DFT results

Q: What does PBEsol ΔSCF on r²SCAN+rVV10 geometries give for an F atom (bonded to Al and Ru of the surface; one of 2 alike) of reacted SF6 (split into F3S (on Ru), 2 × F (on Al and Ru) and F (on Al)) on clean RuAl(110) (1.00 nm⁻² coverage) (remark: not checked against measurements; other products may be lower)?
A: The BE(F 1s) + Φ(adsorbate-free surface) − BE(F 1s, F bonded to S in SF$_6$ gas) is -5.98 eV.